DFT results

## W₂CuAl₅ (space group P4/mmm)
r2SCAN meta-GGA results
modulus of rigidity: 118 GPa
Young modulus: 286 GPa

## Ti₂AlC(0001) (P6₃/mmc)/ScTaO₄(110) (P2/c) junction
r²SCAN+rVV10 results
remark: this method failed a lab check: work of separation
ideal work of separation (W_sep): 2.39 J/m^2

## SrNi₂As₂ (space group I4/mmm)
r²SCAN+rVV10 results
net spin moment: 0.0 μ_B/atom

## Nb₅Se₄(110) (I4/m)/ZrS₃(001) (P2₁/m) junction
r²SCAN+rVV10 results
minimum distance across the interface d_min: 2.50 Å
interface dipole Δ: -1.19 eV

## P63/mmc Mg(0001) on I222 Ag2BaSnSe4(010)
r²SCAN+rVV10 results
minimum distance across the interface d_min: 2.51 Å
interface dipole Δ: -0.898 eV

## Pnnm CaCl2(010) on I-43d Bi4Si3O12(110)
r²SCAN+rVV10 results
ideal work of separation (W_sep): 0.596 J/m^2
minimum distance across the interface d_min: 2.14 Å
interface dipole Δ: 1.47 eV

## Ag₃AsS₄(110) (Pmn2₁) contacted by TaP(001) (I4₁md)
r²SCAN+rVV10 with HSE06 band edges results
remark: this method failed a lab check: a barrier's change between two metals on one substrate
n-SBH: 0.972 eV
p-SBH: 0.616 eV

## Tl/Ga₂AsP(001) stack
r2SCAN meta-GGA results
interface energy per unit area: 0.790 J/m^2

## CdZnTe₂(100) (P-4m2) [zincblende (110)] contacted by TiSi₂(111) (Fddd)
r²SCAN+rVV10 with HSE06 band edges results
remark: this method failed a lab check: a barrier's change between two metals on one substrate
n-SBH: 0.838 eV
p-SBH: 0.692 eV

## film of MgMoN₂(0001) (P6₃/mmc) on WSe₂(0001) (P6₃/mmc)
r²SCAN+rVV10 with HSE06 band edges results
hole barrier from MgMoN₂ into WSe₂: 1.17 eV
electron barrier from WSe₂ into MgMoN₂: 1.03 eV

## Pb(111) on TiO2-ended SrTiO3(001) (cubic perovskite structure)
r²SCAN+rVV10 results
remark: this method failed a lab check: a work of adhesion's change between two substrates
separation work: 0.580 J/m^2
adhesion work (no more than twice the surface energy of the metal): 0.581 J/m^2
contact angle θ: 75.7 degrees

## amorphous Al₂O₃ covered by PdV
r2SCAN meta-GGA results
remark: a learned potential made the glass
vacuum work function of the electrode cleaved from the insulator: 4.29 eV
work of adhesion Wad for rigid separation: 1.40 J/m^2